Calculated properties

Task: estimate the DFT-PBEsol result for TaIr [Pmma].
Answer: average DOS within approximately ±0.4 eV of the Fermi level 0.765 states/eV per atom

Q: What does DFT-r2SCAN give for a neutral Si monovacancy (next to 3 Mo, 6 Si, 2 Ti and 1 Zr) in ZrTiMo2Si4 [Pmm2] (supercell of 32 atoms)?
A: The average DOS within approximately ±0.4 eV of the Fermi level is 0.678 states/eV per atom.